Rb4VS4 (P-43m) / MACE-MPA-0 (machine-learned potential) / B0: 9 GPa
YZn3PAs2 (P-6m2, no. 187), biaxially strained by +0.75% in the (11-20) plane / DFT-LDA / volume: 25 A^3/atom
GeSi7 (Pm) / r2SCAN meta-GGA / shear sound speed (polycrystalline): 4.939 km/s / Debye temperature derived from elastic moduli: 594.6 K
SrAg4PSb (R3m) / DFT (PBEsol) / near-Fermi-level density of states (DOS, window half-width ≈ 0.2 eV): 0.159 states/eV per atom
NiPd (R-3m, no. 166), with the lattice vectors of NiCu / DFT (PBEsol) / near-Fermi-level density of states (DOS, window half-width ≈ 0.2 eV): 1.403 states/eV per atom / Fermi-surface average of vF: 3.449 10⁵ m/s / spin polarisation near the Fermi level: -65.73 % / largest on-site spin moment: 0.713 μ_B / free-carrier plasma energy averaged over all directions: 7.991 eV / ħω_p,ab: 8.168 eV
BaZnOSe (Pm, no. 6), biaxially strained by +1.5% in the (001) plane / DFT (PBE) / cell parameter a: 7.331 Å / unit cell dimension b: 3.900 Å / lattice parameter c: 13.15 Å / mass density: 5.261 g/cc / mean nearest-neighbour distance: 2.270 Å / smallest first-neighbour distance of zinc: 1.882 Å
lanthanum lutetium oxide (P3m1, no. 156), +2.4% biaxial strain in (0001), no Poisson relaxation / PBE+D3(BJ) / strain energy per atom: 17.20 meV/atom / mean in-plane stress σ∥ (positive = tensile): 7.698 GPa
CdHgS2 (P3m1, no. 156), biaxially strained by -3.6% in the (10-10) plane / Stillinger-Weber (force field) (remark: without LO-TO splitting) / ω_max(Γ): 384 cm-1
Sr2NbTiO6 (P4/mmm, no. 123) / r2SCAN meta-GGA / near-Fermi-level density of states (DOS, window half-width ≈ 0.2 eV): 0.192 states/eV per atom
La2MnTiS6 (Fm-3m, no. 225) / DFT (PBEsol) / net magnetic moment μ: 0.3 Bohr magnetons per atom
2H-indium arsenide / GFN1-xTB (tight binding) / C44: 11.08 GPa / polycrystalline Poisson's ratio ν (Hill average): 0.375 / Vickers hardness (empirical model): 2.187 GPa / aggregate compressional wave velocity VP: 3.599 km/s / shear sound speed (polycrystalline): 1.608 km/s / Debye temperature derived from elastic moduli: 177.6 K; vs experiment: InAs (F-43m): Poisson's ratio = 0.3, longitudinal speed of sound = 4.2 km/s, transverse speed of sound = 2.35 km/s, Debye temperature = 249 K (bulk value); InAs (sphalerite, F-43m): Vickers hardness = 3.3 GPa
CaAu2Si2 (I4/mmm, no. 139) / DFT (PBEsol) / near-Fermi-level density of states (DOS, window half-width ≈ 0.2 eV): 0.280 states/eV per atom / free-carrier plasma energy averaged over all directions: 5.633 eV / ħω_p,ab: 5.398 eV / Drude plasma energy ħω_p along the c axis: 6.076 eV / direction-averaged ρλ: 14.61 10⁻¹⁶ Ω m² / in-plane ρλ product: 15.90 10⁻¹⁶ Ω m²
copper indium oxide (R-3m, no. 166), with the lattice vectors of CuRhO2 / DFT (PBE) / electron effective mass m*: 0.46 m0
silica (I4/mmm, no. 139), biaxially strained by +1.5% in the (001) plane / MACE-MPA-0 (machine-learned potential) / strain energy per atom: 4.050 meV/atom / mean in-plane stress σ∥ (positive = tensile): 2.427 GPa
HgGaSSe, 2D slab / r2SCAN meta-GGA / near-Fermi-level density of states (DOS, window half-width ≈ 0.2 eV): 0.356 states/eV per atom
Zn2SSe (P3m1, no. 156) / Stillinger-Weber (force field) / volume: 21 A^3/atom
GeSnO2 (P2_1/m, no. 11) / DFT-LDA / computed minimum vertical band gap: 1.986 eV
ReSTe (R3m) / AM05 / density of states at the Fermi level: 0.917 states/eV per atom / Fermi-surface average of vF: 2.925 10⁵ m/s
PbGeMo2Te6 (R3, no. 146), biaxially strained by +2% in the (0001) plane / rev-vdW-DF2 / near-Fermi-level density of states (DOS, window half-width ≈ 0.2 eV): 0.422 states/eV per atom / spin polarisation near the Fermi level: 76.12 % / largest on-site spin moment: 1.904 μ_B / strain energy per atom: 4.846 meV/atom / mean in-plane stress σ∥ (positive = tensile): 1.408 GPa
Pb2TiSnO6 (P4mm, no. 99), uniaxial [110] strain of +1% / DFT-LDA (remark: doubtful: it relaxed to a cell whose proportions differ from the given one's by over 8%) / strain energy per atom: 0.520 meV/atom / applied uniaxial stress (σ > 0 for tension): 1.481 GPa
In2GaAl3P2N4 (P1, no. 1), biaxially strained by +2.4% in the (001) plane / PET-OMat-S+D3(BJ) (machine-learned potential) / volume: 15 A^3/atom
FePdAs2Se2 (P2_1, no. 4), +1.5% shear deformation between [100] and [010] / PET-OMAD-S (machine-learned potential) / strain energy per atom: 0.812 meV/atom / shear stress τ: 1.018 GPa
tetragonal Ruddlesden-Popper Sr3Hf2O7 (I4/mmm, no. 139) / PW91 / electron effective mass m*: 0.49 m0
Pt2GeSi (Pmn2_1, no. 31) / DFT (PBEsol) / near-Fermi-level density of states (DOS, window half-width ≈ 0.2 eV): 0.236 states/eV per atom